Computed values

* AuCu intermetallic, thin (110)-oriented layer, about 10 Å thick, with Ti for the outermost Au: GGA-PBEsol magnetization M 0.00 μB per atom
* face-centered cubic cobalt metal: r²SCAN magnetization M 1.83 μB per atom; vs lab value: saturation moment per atom 1.7 μB (fcc, bulk phase value)
* rhombohedral Fe3Ni2 intermetallic (R-3m, No. 166), (0001) surface, 8.1 Å film: r²SCAN magnetization M 2.12 μB per atom
* monoclinic cobalt nickel bromide (CoNiBr4) (P2/m, No. 10): RPBE magnetization M 0.83 μB per atom
* MnCoFeNi5 (P4/mmm): revPBE magnetization M 1.32 μB per atom
* L12 Fe3Ni (Pm-3m, No. 221): vdW-DF magnetization M 1.72 μB per atom
* O3-type sodium thiochromite: BLYP magnetization M 0.75 μB per atom
* V4Co2Ni2SiGe3 (Fmm2): GGA-PBE magnetization M 0.15 μB per atom